DFT results

EAM (force field) run on WPd7 (space group No. 139) finished: bulk modulus = 174 GPa
HISS run on LaPtAs (space group No. 194) finished: density of states N(E) averaged over approximately E_F ± 0.4 eV = 0.212 states/eV per atom
HLE17 run on BeZnS2 (space group No. 31) finished: effective mass of electrons = 0.39 m₀
GGA-PBEsol run on ZnSe (space group R3m), (11-20) surface, 6.0 Å film finished: calculated VBM–CBM gap = 2.22 eV; vs experiment: bulk ZnSe (cubic, F-43m): band gap = 2.67 eV (300 K)
HISS run on RbLiCdS2 (space group No. 12) finished: calculated minimum direct band gap = 3.371 eV, directionally averaged hole effective mass (harmonic mean) = 0.879 m₀
r²SCAN run on SrBe2P2(100) surface (space group No. 139), 9.1 Å thick layer finished: valence band maximum below the vacuum level = 4.10 eV
r²SCAN run on Mg2Cd4S5Te (space group Cm) finished: formation energy from the elements = -0.98 eV atom⁻¹
vdW-DF3-opt1 run on La6NbO12 (space group No. 148) finished: density of states N(E) averaged over approximately E_F ± 0.4 eV = 0.873 states/eV per atom
HSE run on W3Ru3Pt2 (space group No. 47), neutral platinum vacancy (V_Pt), simulation box of 32 atoms finished: density of states N(E) averaged over approximately E_F ± 0.4 eV = 0.486 states/eV per atom
r²SCAN run on Pt3Se4Te2 (space group No. 146), antimony-on-tellurium substitution (Sb_Te) (site 2 of 2), 1 in every 8 substituted finished: density of states N(E) averaged over approximately E_F ± 0.4 eV = 0.264 states/eV per atom
r²SCAN run on AuAg4, thin (110)-oriented layer, around 9 Å thick, {210} surface in the parent cubic setting, substitutional In on the outermost Ag sites (remark: doubtful) finished: density of states N(E) averaged over approximately E_F ± 0.2 eV = 0.348 states/eV per atom
HSE run on CuFeCoSn2 (space group No. 51) (remark: doubtful) finished: formation energy from the elements = 0.00 eV atom⁻¹
r²SCAN run on La2Pd6Sn (space group No. 164) finished: formation energy from the elements = -0.80 eV atom⁻¹
OFR2 run on Sc3Cu4Sn2 (space group No. 157), neutral tin antisite on the scandium site (Sn_Sc), 27-atom simulation cell, with respect to the elemental phases (remark: doubtful: it includes the strain energy of another functional's geometry) finished: formation energy = 2.04 eV
r²SCAN run on Rh3Ga5 (space group P-1), Al substituting for Ga (site 2 of 5), 1 in 20 finished: density of states N(E) averaged over approximately E_F ± 0.4 eV = 0.264 states/eV per atom
r²SCAN+SOC run on TaAsSe (space group No. 71) finished: volume = 18.9 A^3/atom
GGA-PBEsol run on ScBi3S6 (space group No. 11) finished: volume = 23.6 A^3/atom
PET-MAD-S 1.6 (machine-learned potential) run on Ba2Pt6GeAs(11-20) surface (space group No. 166), 6.7 Å thick layer finished: E_surf = 0.98 J m⁻²
v2-sregTM run on Co3Ga, (100) film, about 7 Å thick, with Sn for the outermost Ga finished: calculated VBM–CBM gap = 0.00 eV
HSE12s run on orthorhombic YTiO3, sulfur-on-oxygen substitution (S_O) (4-fold site), 1 in every 24 substituted (remark: doubtful) finished: calculated largest eigenvalue gap in the neighborhood of the Fermi level = 2.817 eV; vs experiment: undoped YTiO3 (perovskite, Pnma): band gap = 1.0 eV (Mott insulator)
GGA-PBEsol run on K2CoSnO4 (space group No. 82), neutral tin vacancy (V_Sn), 32-atom simulation cell, with respect to the elemental phases (remark: doubtful: two programs disagree under PBEsol) finished: formation energy = 3.20 eV
SevenNet-l3i5 (machine-learned potential) run on U2N2Te(101) surface (space group No. 139), 11.0 Å thick layer finished: E_surf = 0.98 J m⁻²
N12 run on WGa2SbO8 (space group No. 65) (remark: doubtful: a missing or small moment may come from starting with too little spin, or none) finished: density of states N(E) averaged over approximately E_F ± 0.4 eV = 0.135 states/eV per atom
GGA-PBEsol run on Ba2TiNbO6 (space group No. 123), neutral titanium interstitial (Ti_i), 30-atom simulation cell, with respect to the elemental phases (remark: doubtful: two programs disagree under PBEsol) finished: formation energy = 4.64 eV